First-principles data

crystal & case & functional & remark & result \\
\hline
amorphous SiO$_{2}$ with 4.1×10¹⁴ OH/cm² & reaction WF6 → WF5* + F* at a full inhibitor layer of bis(dimethylamino)dimethylsilane (bound by SiMe2(NMe2)2 + H* → SiC4H12N* + C2H7N; 2.1 per nm²), simulation cell cross-section 1.45 nm² & r2SCAN+rVV10 & not checked against measurements; a product has no bond to the surface, and might desorb; a surface atom is drawn up, over an unknown barrier; one patch of a glass that a learned potential made; the slab has a lower form & ΔE$_{rxn}$ (separated reactants → adsorbed products) -0.70 eV \\
amorphous InGaZnO4 (cooled at 3 K/ps) & Zn atom (bonded to 4 O; 2.99 Å from the defect) at interstitial H (charge +1; as a hydroxyl; nearest metals Zn at 2.3 Å, Ga at 2.4 Å, In at 2.5 Å, In at 2.8 Å and Zn at 3.0 Å) & HSE06 on r2SCAN geometries & such values missed their lab check; a learned potential made the glass; includes a lasting rearrangement of the glass & ⁶⁷Zn quadrupole coupling C_Q (eQV_zz/h) 22.0 MHz \\
amorphous indium-zinc oxide (1:3 In:Zn) & O atom (bonded to 1 In and 3 Zn; 3.28 Å from the defect) at an O vacancy (charge 0; the missing O was bonded to 2 In and 2 Zn; nearest metals Zn at 1.6 Å, In at 2.0 Å, Zn at 2.2 Å, In at 2.6 Å and Zn at 2.7 Å) & HSE06 on r2SCAN geometries & such values missed their lab check; a learned potential made the glass; it may ionize in a larger cell; the sign means little, as η is near 1 & C_Q(¹⁷O) -2.51 MHz \\
unsupported (101) nanosheet comprising 8 cationic layers of orthorhombic Pca21-HfO$_{2}$ & polar c axis, 1×2 supercell, 1 OH⁻ adsorbed on the positive surface and as many H⁺ on the negative surface per 73 Å² cell & r2SCAN+rVV10 & not checked against measurements & average cation Bader charge in cation layer 7 (counted from the positive polar surface) 2.65 e; average cation Bader charge in cation layer 8 (counted from the positive polar surface) 2.59 e \\
a-Si$_{3}$N$_{4}$ with 4.3 NH$_{2}$/nm² and 4.3 NH/nm² & reaction [C2H3O2]* + WF6 → F* + [C2H3O2]WF5 at a full inhibitor layer of acetic acid (bound by AcOH + NH2* → C2H3O2* + NH3; 4.3 per nm²), less one molecule per cell,, 1.16 nm² surface unit cell, gas-phase pressure of 10 Pa & transition-state theory on optB88-vdW//r2SCAN+rVV10 & not checked against measurements; a higher saddle may lie on the way; an unconfirmed saddle; its edge-sharing tetrahedra may be unusually reactive; one patch of a glass that a learned potential made; the slab has a lower form; with estimated vibrations & log k (base 10, k in s⁻¹) for the surface reaction from the adsorbed state at 400 °C 1.1 \\
Sn(NMe2)4 adsorbed on Si0.5Ge0.5(100)-(2×1), with one H on each dimer atom & not dissociated, surface concentration 0.82E14 cm-2 & r2SCAN+rVV10 & not checked against measurements; one random arrangement of the alloy; at best metastable, as a reacted form is lower in r2SCAN+rVV10 & binding energy to the surface (negative if bound) -0.68 eV \\
reaction CHNC(CH3)NC* + O* → CNC(CH3)NC* + OH* on the Ru(10-15) surface & - & rev-vdW-DF2 & this method missed its lab check & activation energy E$_{a}$ (reference: reactants adsorbed separately) 1.59 eV \\
an isolated pair of neutral Cd and Te atoms & lowest electronic state found & scalar-relativistic r2SCAN & - & HOMO level at 2.4 Å separation -5.22 eV; HOMO level at 2.6 Å separation -5.07 eV \\